{"compound": "atomic H adsorbed on Ir(211) precovered with 1.6 acac per nm²", "system": "1.82 nm² cell, acac: acetylacetonate", "method": "rev-vdW-DF2", "remark": "this method missed its lab check on clean surfaces; the layer has a lower arrangement that the search missed; the search may have missed a lower arrangement of the layer; the clean surface's cell may differ in width", "change in adsorption energy from the clean surface (positive if weaker) [eV]": 0.03}
{"compound": "second intermediate along the reaction coordinate for Si–O cleavage by HF2⁻ in water (SiO2 modeled as a Si(OSiH3)(OH)2-OSiH3 cluster)", "system": "4 further explicit waters, etchant at 1 mol/L, associative path; at this point: adduct", "method": "B3LYP-D4/C-PCM", "Si-O distance (bond to the leaving group) [Å]": 1.875, "Si-F distance (new bond) [Å]": 1.707, "angle between the new bond and the bond to the leaving group [degrees]": 178}